r2SCAN predicts that TiFe2Pt intermetallic in P4/mmm has a mean interband ε2 from 800 to 2500 nm of 27.
r2SCAN gives La2NiRhZn4 in Amm2 a mean interband ε2 from 800 to 2500 nm of 31.
r2SCAN predicts that ScMgPd4Sn2 in R-3m has a mean interband ε2 from 800 to 2500 nm of 17.
r2SCAN gives Au8Zn2Ga intermetallic in C2/m a mean interband ε2 from 800 to 2500 nm of 46.
r2SCAN predicts that Zr4Fe4Si7 (zirconium iron silicide) in I4/mmm has a mean interband ε2 from 800 to 2500 nm of 36.
r2SCAN predicts that Ca2Zn3Ga4Ge in P-4m2 has a mean interband ε2 from 800 to 2500 nm of 26.
r2SCAN gives ZrRuGa2 intermetallic in P21/m a mean interband ε2 from 800 to 2500 nm of 34.
r2SCAN gives LaMg2Zn2In2 intermetallic in R-3m a mean interband ε2 from 800 to 2500 nm of 24.
r2SCAN predicts that La2Ni3AuSb4 (lanthanum nickel gold antimonide) in P-4m2 has a mean interband ε2 from 800 to 2500 nm of 33.
r2SCAN gives La3Ga3Al2 in Cmcm a mean interband ε2 from 800 to 2500 nm of 33.
r2SCAN predicts that Ti2NiPdCu2In2 in P-4m2 has a mean interband ε2 from 800 to 2500 nm of 32.
r2SCAN gives Mg3AuGa3Ge2 (magnesium gold gallium germanide) in P-62m a mean interband ε2 from 800 to 2500 nm of 29.
r2SCAN predicts that TiPt5Zn2 intermetallic in I4/mmm has a mean interband ε2 from 800 to 2500 nm of 32.
r2SCAN gives LaRh3In2 intermetallic in P6/mmm a mean interband ε2 from 800 to 2500 nm of 18.
r2SCAN gives Zr2MnGe2 in P4/mbm a mean interband ε2 from 800 to 2500 nm of 29.
r2SCAN predicts that Ca4RhAg2 intermetallic in R-3m has a mean interband ε2 from 800 to 2500 nm of 42.
r2SCAN gives Ti4Ni2As3 (titanium nickel arsenide) in Amm2 a mean interband ε2 from 800 to 2500 nm of 39.
r2SCAN predicts that Pd5Zn2Sb (palladium zinc antimonide) in Fmm2 has a mean interband ε2 from 800 to 2500 nm of 52.
r2SCAN gives ZrNbGeC in P-3m1 a mean interband ε2 from 800 to 2500 nm of 34.
r2SCAN predicts that Ti3AuC (titanium gold carbide) in P21/m has a mean interband ε2 from 800 to 2500 nm of 35.
r2SCAN predicts that RhIrZn4Ge2 (rhodium iridium zinc germanide) in P-6m2 has a mean interband ε2 from 800 to 2500 nm of 12.
r2SCAN predicts that Y2Pt9Sn in P4/mmm has a mean interband ε2 from 800 to 2500 nm of 33.
r2SCAN predicts that Pd8Ge2As in Immm has a mean interband ε2 from 800 to 2500 nm of 48.
r2SCAN predicts that ScMg2Pd9 in P4/mmm has a mean interband ε2 from 800 to 2500 nm of 25.